Simulation summary

Task: estimate the r²SCAN result for Sc4Ge2N (#139).
Answer: DOS at the Fermi level 0.70 per eV per atom

Task: estimate the r2SCAN+rVV10 result for Ba2LaAl2Sb4 (C2/m).
Answer: n(Ba 5p) per atom summed over filled states 6.0, DOS-weighted average of E − EF over occupied Ba 5p states -14.77 eV, n(La 5d) per atom summed over filled states 2.1, n(La 4f) per atom summed over filled states 0.2, DOS-weighted average of E − EF over occupied La 4f states -1.99 eV and n(Al 3p) per atom summed over filled states 1.9

Task: estimate the r²SCAN result for PtAu2Sn4 (#12).
Answer: n(Pt 5d) per atom summed over filled states 9.1, DOS-weighted average of E − EF over occupied Pt 5d states -3.62 eV, n(Au 5d) per atom summed over filled states 9.6, DOS-weighted average of E − EF over occupied Au 5d states -5.42 eV, n(Sn 5s) per atom summed over filled states 1.6 and DOS-weighted average of E − EF over occupied Sn 5s states -7.24 eV

Q: What does r2SCAN+rVV10 give for RbPaCl14 (#1)?
A: The average net Bader charge per Rb atom is 0.89 e, the average net Bader charge per Pa atom is 2.66 e and the average net Bader charge per Cl atom is -0.25 e.

Q: What does r²SCAN give for TiNiAl (#189)?
A: The B0 is 157 GPa.

Q: What does r²SCAN give for Y2Sc2Ge2C (#139)?
A: The dNN(Sc–C) is 2.20 Å, the dNN(Y–C) is 2.49 Å and the dNN(Sc–Ge) is 2.98 Å.

Q: What does r²SCAN give for Na3PaTi2S6 (C2/m)?
A: The valence-band separation Ev1 − Ev2 within the VBM spin channel is 0.00 eV.

Task: estimate the r²SCAN result for Bi3SnO7 (#20).
Answer: magnetic moment per atom 0.00 μ_B/atom

Q: What does r²SCAN give for InWO4Cl (#12)?
A: The me* along b is 1.7 m₀, the electron effective mass at 3° from the c axis is 3.0 m₀ and the electron mass in a direction 3° away from the perpendicular to the b–c plane is 7.0 m₀.

Task: estimate the r2SCAN+rVV10 result for La2HCl3 (C2/m).
Answer: formation energy from the elements -2.08 eV per atom

Q: What does r²SCAN give for Ti4Rh3 (#148)?
A: The DOS at the Fermi level is 0.90 per eV per atom.

Task: estimate the r²SCAN result for Co6ZnGa5 (#65).
Answer: ⟨V_Bader⟩(Co) 11.9 Å3, ⟨V_Bader⟩(Zn) 10.8 Å3 and ⟨V_Bader⟩(Ga) 11.5 Å3

Task: estimate the r2SCAN+rVV10 result for SrCaAt4 (#10).
Answer: average net Bader charge per Sr atom 1.50 e, average net Bader charge per Ca atom 1.50 e and average net Bader charge per At atom -0.75 e

Task: estimate the r²SCAN result for SrZn2In2 (#139).
Answer: Drude plasma frequency 5.80 eV, Fermi velocity vF (rms) 9.54 ×10⁵ m/s, bulk resistivity × electron mean free path 14.3 ×10⁻¹⁶ Ω m², lowest plasma frequency ωp 5.69 eV, maximum Drude plasma frequency 6.01 eV and resistivity × MFP along the best axis 14.2 ×10⁻¹⁶ Ω m²

Task: estimate the r²SCAN result for Ta2Cr3Al (#166).
Answer: modulus of elasticity in shear 104 GPa, Young's modulus E 270 GPa, Poisson's ratio ν 0.30, ρ 10.8 g cm⁻³, bulk modulus B 229 GPa and universal anisotropy index (5G_V/GR + KV/KR − 6) 0.26

Task: estimate the r2SCAN+U shifted to the HSE06 gap result for Cs2U(BO3)2 (R-3m).
Answer: absorption threshold for vertical transitions at α = 1 μm⁻¹ 3.82 eV, calculated absorption onset energy minus bandgap 0.77 eV, absorption threshold for vertical transitions at α = 10 μm⁻¹ 5.87 eV, absorption coefficient at 589 nm from direct transitions 0.00 per μm and limiting efficiency of a 0.5-micrometre-thick solar cell based on the direct absorption spectrum 0.5 %

Q: What does r²SCAN give for Li3Mg2NpS6 (#12)?
A: The formation energy from the elements is -1.58 eV per atom.

Task: estimate the r2SCAN+U+rVV10 result for KZnCrCl6 (#163).
Answer: me* in the ab plane 16 m₀

Task: estimate the r²SCAN result for Y4Mg3Pt2 (#10).
Answer: total DOS at the Fermi energy calculated with SOC 0.70 per eV per atom and SOC-corrected cohesive energy 4.19 eV per atom

Q: What does HSE06 give for InCrTaO6 (#102)?
A: The calculated min. direct gap is 1.82 eV and the calculated fundamental gap including spin–orbit effects is 1.82 eV.

Q: What does HSE06 give for K2Cu2TeO6 (#12)?
A: The calculated band-gap energy is 3.87 eV.

Task: estimate the r²SCAN result for ScRh2 (#227).
Answer: average net Bader charge per Sc atom 1.62 e and average net Bader charge per Rh atom -0.81 e

Q: What does r2SCAN+rVV10 give for La4Sb2AsS (#10)?
A: The stiffness coefficient c46 is 19.4 GPa.

Task: estimate the r²SCAN result for VNiCuZn (#99) (remark: With all its spins parallel, the crystal lies 44 meV per spin above this order in r2SCAN, which is far less than in the model. So its spins don't follow the model, and none of these values can be relied on).
Answer: average spin moment per V atom including induced moments 1.38 Bohr magnetons